(010) PdCrO4 surface (space group Cmmm), 9.5 Å thick film by r2SCAN -> density of states within about 0.2 eV of the Fermi energy 0.490 states/eV per atom, electron spin polarization in an energy window around E_F 73.26 %, largest on-site spin moment 1.906 μ_B
(110) Ti3Fe2Pd surface (space group P4/mmm), 6.1 Å thick film by PBEsol -> density of states within about 0.2 eV of the Fermi energy 0.934 states/eV per atom
RhIn2, (10-10) film, about 13 Å thick by v2-sregTM -> density of states within about 0.2 eV of the Fermi energy 0.475 states/eV per atom
VW2GeSi5 (space group Fmm2), (010) surface, 20.4 Å film by HSE06 -> density of states within about 0.2 eV of the Fermi energy 0.317 states/eV per atom
(100) Ag3Sn surface (space group Imm2), 4.7 Å thick film by r2SCAN -> density of states within about 0.2 eV of the Fermi energy 0.216 states/eV per atom
(11-20) La2CuSi surface (space group R3m), 6.3 Å thick film by HISS -> density of states within about 0.2 eV of the Fermi energy 0.644 states/eV per atom
(100) FeCoPt surface (space group I4mm), 5.3 Å thick film by HSE12s -> density of states within about 0.2 eV of the Fermi energy 0.345 states/eV per atom, electron spin polarization in an energy window around E_F -22.21 %, largest on-site spin moment 3.662 μ_B
Ba2In3Bi2 (space group C2/m), (100) surface, 17.3 Å film by r2SCAN -> density of states within about 0.2 eV of the Fermi energy 0.454 states/eV per atom
(001) Ag4Zn2Ga5 surface (space group C2/m), 12.6 Å thick film by BEEF-vdW (remark: doubtful) -> density of states within about 0.2 eV of the Fermi energy 0.287 states/eV per atom
(110) CoPdNi2 surface (space group P4/mmm), 7.3 Å thick film by HSE06 (remark: doubtful: the run may have ended in a false, metastable or unconverged electronic or spin state) -> density of states within about 0.2 eV of the Fermi energy 0.230 states/eV per atom, electron spin polarization in an energy window around E_F -10.85 %, largest on-site spin moment 2.281 μ_B
TiAu9 (space group C2/m), (010) surface, 4.0 Å film by PBEsol (remark: doubtful) -> density of states within about 0.2 eV of the Fermi energy 0.624 states/eV per atom
(100) TiRh5Zn2 surface (space group I4/mmm), 3.9 Å thick film by PBEsol -> density of states within about 0.2 eV of the Fermi energy 1.328 states/eV per atom
rammelsbergite (nickel diarsenide) (space group Pnnm), (100) surface plane, 11.8 Å thick film by r2SCAN+rVV10 -> density of states within about 0.2 eV of the Fermi energy 0.301 states/eV per atom
NbRuP (space group Pnma), (010) surface, 5.6 Å film by r2SCAN -> density of states within about 0.2 eV of the Fermi energy 0.558 states/eV per atom
BaPdSb2 (space group Cmcm) by r2SCAN (remark: doubtful) -> density of states within about 0.2 eV of the Fermi energy 0.300 states/eV per atom
HfTaNb2S8 (space group C2/m), nanosheet, layer count 2 by LDA -> density of states within about 0.2 eV of the Fermi energy 0.386 states/eV per atom
(110) Zr2NbPd surface (space group P4/mmm), 7.1 Å thick film by HSE06 -> density of states within about 0.2 eV of the Fermi energy 1.072 states/eV per atom
(101) Hf2Ge surface (space group I4/mcm), 8.2 Å thick film by PBEsol -> density of states within about 0.2 eV of the Fermi energy 0.725 states/eV per atom
(101) Ta2Rh2In surface (space group I4/mmm), 9.3 Å thick film by LDA -> density of states within about 0.2 eV of the Fermi energy 0.893 states/eV per atom
Sr3Ni3Ga4 (space group R3m) by HSE06 -> density of states within about 0.2 eV of the Fermi energy 0.189 states/eV per atom
full-Heusler TiMn2Ge (space group Fm-3m) by r2SCAN (remark: doubtful) -> density of states within about 0.2 eV of the Fermi energy 0.622 states/eV per atom, average electron speed at the Fermi level 2.948 10⁵ m/s, electron spin polarization in an energy window around E_F 21.66 %, largest on-site spin moment 2.615 μ_B
(101) U2O2Te surface (space group I4/mmm), 3.7 Å thick film by PBEsol+SOC (remark: doubtful) -> density of states within about 0.2 eV of the Fermi energy 1.671 states/eV per atom
ScTe3 (space group Cmcm) by TASK -> density of states within about 0.2 eV of the Fermi energy 0.179 states/eV per atom
NiV2Se4, (010) film, about 8 Å thick by optPBE-vdW -> density of states within about 0.2 eV of the Fermi energy 0.801 states/eV per atom